DFT results

Q: What does PBEsol give for CuAl3P2Se2 (P-4m2)?
A: The volume per atom is 20.9 Å^3/atom.